Calculated properties

Within DFT (PBEsol), Au$_{2}$SnBi$_{2}$(010) (P2$_{1}$/m, No. 11) (8.6 Å thick film) is found to have a surface formation energy of 0.5 J m⁻².
Within r2SCAN+SOC, the (11-20) surface of Hf2WTiC4 (R3m) (7.9 Å film) is found to have an E$_{vac}$ − E$_{F}$ of 3.7 eV.
Within r2SCAN meta-GGA, La$_{2}$Pd$_{5}$PtSi (Cm, No. 8) is found to have a cell length a of 10.04 angstrom, a cell parameter along the b axis of 5.818 angstrom, a lattice parameter c of 6.649 angstrom, a mass per unit volume of 10.18 g/cm3, a ⟨d$_{NN}$⟩ of 2.547 angstrom and a lattice parameter β (conventional cell) of 119.8 deg.
Ni3Fe4Cu (Cmmm) was studied in DFT (PBEsol), where its volume per atom equals 11 Å^3/atom.
A neutral Zr-on-Y antisite in YZrB4 (P6/mmm) (24-atom cell, from the pure elements) was studied in DFT-LDA (remark: doubtful: it includes the strain energy of another functional's geometry), where its formation energy E$_{f}$ equals -0.8 eV.
A substitutional tellurium impurity at the sulfur site (site 2 of 2) in a sheet of ZrS$_{2}$I$_{2}$ (sublattice concentration 1/12) was studied in HISS, where its calculated largest eigenvalue gap in the neighborhood of the Fermi level equals 2.428 eV and its calculated energy of the lowest unoccupied state relative to the highest occupied state equals 2.428 eV.
Within DFT (PBEsol), a (010)-oriented surface of trivanadium tetrasulfide (V$_{3}$S$_{4}$) (C2/m, No. 12) (6.4 Å thick film) (remark: not the ground state; doubtful: this method may have relaxed the cell to another structure than the given one) is found to have a calculated band-gap energy of 0.0 eV.
Within MACE-MPA-0 (machine-learned potential), Sc5In2Al (I4/mmm) (remark: doubtful: it relaxed to a cell whose proportions differ from the given one's by over 8%) is found to have a second-order elastic constant C$_{44}$ of 55.25 GPa, a Poisson's ratio (Hill) of 0.253, a longitudinal wave speed c$_{L}$ in a polycrystal of 4.978 km s⁻¹, a speed of sound (shear waves, polycrystal) of 2.863 km s⁻¹ and a Θ$_{D}$ (elastic) of 335.5 K.
The (110) surface of SrHN (Pnma) (10.4 Å film) was studied in DFT (PBEsol), where its valence band maximum below the vacuum level equals 3.0 eV.
Within r2SCAN meta-GGA, Al substituting for Ge (site 1 of 3) in SrGe2O5 (P-1) (1 in 8) is found to have a cell length a of 5.575 angstrom, a cell parameter along the b axis of 5.621 angstrom, a lattice parameter c of 6.997 angstrom, an avg. dopant–NN distance (6 neighbors) of 1.922 angstrom and a relative change in volume per atom of 0.712 %.
Mg$_{3}$Rh$_{2}$Zn$_{4}$ (C2/m, No. 12) was studied in DFT (PBEsol), where its mean density of states in a window of roughly ±0.2 eV centred on E$_{F}$ equals 0.351 states/eV per atom.
A neutral Cu vacancy (site 2 of 4) in Cu9ZnGa2 (P4/mmm) (48-atom cell, from the pure elements) was studied in DFT (PBEsol), where its formation energy E$_{f}$ equals 0.9 eV.
Within r2SCAN+rVV10, Ti$_{5}$Co$_{4}$Cu (P4/mmm, No. 123) is found to have a volume per atom of 13 Å^3/atom.
Cd$_{6}$SSe$_{5}$(100) (Cmmm, No. 65) (8.4 Å thick film) was studied in r2SCAN meta-GGA, where its mean density of states in a window of roughly ±0.2 eV centred on E$_{F}$ equals 0.113 states/eV per atom.
Within PET-OMat-S (machine-learned potential), Na2Sb2Se3S (Pm) is found to have a B$_{0}$ of 33 GPa.
A neutral Ti vacancy (site 1 of 2) in Ti3NTe (Cmcm) (30-atom cell) was studied in HSE06 hybrid DFT, where its mean density of states in a window of roughly ±0.4 eV centred on E$_{F}$ equals 0.512 states/eV per atom.
Within r2SCAN meta-GGA, MgPb$_{3}$S$_{2}$Se$_{2}$(10$\bar{1}$0) (R$\bar{3}$m, No. 166) (4.7 Å thick film) is found to have a surface formation energy of 0.2 J m⁻².
A substitutional lithium impurity at the magnesium site in MgSc$_{2}$Au$_{4}$Al (R$\bar{3}$m, No. 166) (sublattice concentration 1/4) was studied in HSE06 hybrid DFT (remark: doubtful: it includes the strain energy of another functional's geometry), where its substitution energy E$_{sub}$ equals 0.2 eV.
CoNiCu$_{6}$(11$\bar{2}$0) (R3m, No. 160) (5.0 Å thick film) was studied in DFT (PBEsol), where its surface formation energy equals 2.1 J m⁻².
Al substituting for B in hR24-WB3 (R-3m) (1 in 24) was studied in DFT-LDA (remark: doubtful: it includes the strain energy of another functional's geometry), where its substitution energy E$_{sub}$ equals 3.9 eV.
The (001) surface of MgIn2 (C2/c) (6.9 Å film) was studied in vdW-DF3-opt2 (remark: doubtful: it includes the strain energy of another functional's geometry), where its surface formation energy equals 0.7 J m⁻².
A substitutional cobalt impurity at the copper site in WPd$_{3}$Cu$_{2}$ (P4/mmm, No. 123) (sublattice concentration 1/8) was studied in r2SCAN meta-GGA, where its mean density of states in a window of roughly ±0.4 eV centred on E$_{F}$ equals 0.603 states/eV per atom, its spin polarization near E$_{F}$ equals -9.94 %, its total spin moment per cell equals 2.548 μB and its maximum local spin moment equals 2.205 μB.
Within DFT (PBEsol), a substitutional tin impurity at the antimony site in K$_{2}$CaCdSb$_{2}$ (P$\bar{4}$m2, No. 115) (sublattice concentration 1/8) (remark: doubtful) is found to have a calculated largest eigenvalue gap in the neighborhood of the Fermi level of 0.252 eV.
Within HSE06 hybrid DFT, a substitutional bromine impurity at the sulfur site (1-fold site) in Tl$_{2}$PbZrS$_{4}$ (C2/c, No. 15) (6.25% Br doping) is found to have a calculated largest eigenvalue gap in the neighborhood of the Fermi level of 1.536 eV and a calculated energy of the lowest unoccupied state relative to the highest occupied state of 0.000 eV.